When the (110) surface of Au2AgZn (P4/mmm) (6.3 Å film) is calculated with DFT-PBEsol (remark: doubtful), the electronic DOS in a window of about ±0.2 eV centered on the Fermi energy is 0.283 states/eV per atom.
When the (11-20) surface of CuSnSb (P3m1) (10.1 Å film) is calculated with mTASK, the electronic DOS in a window of about ±0.2 eV centered on the Fermi energy is 0.325 states/eV per atom.